First-principles data

r2SCAN gives Sc<sub>2</sub>MoGe<sub>2</sub> (#127) a mean Bader atomic volume of scandium of 11.1 Å3, a mean Bader atomic volume of molybdenum of 23.0 Å3 and a mean Bader atomic volume of germanium of 22.4 Å3.